r2SCAN+rVV10 run on amorphous HfZrTiOx (Hf:Zr:Ti = 59:35:6) (remark: a learned potential made the glass) finished: mass per unit volume = 7.682 g/cm3, E = 131 GPa, mean cation coordination number = 6.36, average nearest-neighbor bond length = 2.098 angstrom, per-atom formation energy = -3.67 eV/atom
r2SCAN+rVV10 run on amorphous aluminum lutetium yttrium oxide (Lu/(Al+Lu+Y) = 0.16, Y/(Al+Lu+Y) = 0.08) (remark: a learned potential made the glass) finished: mass per unit volume = 4.487 g/cm3, E = 135 GPa, mean cation coordination number = 4.95, average nearest-neighbor bond length = 1.948 angstrom, per-atom formation energy = -3.37 eV/atom
r2SCAN+rVV10 run on amorphous Si53Al25P22 oxide (remark: a learned potential made the glass) finished: mass per unit volume = 2.351 g/cm3, E = 68.4 GPa, mean cation coordination number = 4.05, average nearest-neighbor bond length = 1.637 angstrom, per-atom formation energy = -2.87 eV/atom
r2SCAN+rVV10 run on amorphous In₀.₈₈Si₀.₀₆Zn₀.₀₆Ox (remark: a learned potential made the glass) finished: mass per unit volume = 6.580 g/cm3, E = 115 GPa, mean cation coordination number = 5.44, average nearest-neighbor bond length = 2.129 angstrom, per-atom formation energy = -1.86 eV/atom
r2SCAN+rVV10 run on amorphous Zr72Si28 oxynitride with 32% N (remark: a learned potential made the glass) finished: mass per unit volume = 4.793 g/cm3, E = 122 GPa, mean cation coordination number = 5.54, average nearest-neighbor bond length = 2.052 angstrom, per-atom formation energy = -2.77 eV/atom
DFT (r2SCAN) run on amorphous Co₀.₄₄B₀.₃₁Fe₀.₂₅ (remark: a learned potential made the glass) finished: mass per unit volume = 7.685 g/cm3, CN_avg = 11.9, average nearest-neighbor bond length = 2.365 angstrom, per-atom formation energy = -0.0252 eV/atom
r2SCAN+rVV10 run on amorphous Al₀.₆₆Ca₀.₃₄Ox (remark: a learned potential made the glass) finished: mass per unit volume = 2.935 g/cm3, E = 102 GPa, mean cation coordination number = 4.80, average nearest-neighbor bond length = 2.043 angstrom, per-atom formation energy = -3.28 eV/atom
a learned potential run on amorphous Ge24As12Se64 finished: density (d) = 4.017 g/cm3, number of atoms per unit volume = 31.44 atoms/nm³, ⟨CN⟩ = 2.613